Computed values

Compound & Case & Theory & Remark & Energy of the most strongly bound state found relative to the separated reactants [eV] & ΔE (most strongly bound state found → separated products) [eV] \\
\hline
LaF$_{3}$(0001) & ligand transfer F* + SiHCl(CH3)2 → Cl* + SiHF(CH3)2, which hands Cl to a top La atom (originally bonded to 9 F), 1.33 nm² cell & ωB97M-V//r²SCAN+rVV10 & not checked against measurements & -1.39 & 0.79 \\